Calculated properties

HSE06 run on O vacancy with added 2 H near the interface of SiO2 on Si0.75Ge0.25(110) strained to Si, a-SiO2 side of interface 1, d = 0.3 Å (remark: one site in one model; one charge is only metastable; the passivant doesn't stay bonded at the defect; this method missed its lab check) finished: ε(+2/0) − E_VBM, Si0.75Ge0.25 = -1.20 eV, ε(+1/0) − E_VBM, Si0.75Ge0.25 = -2.87 eV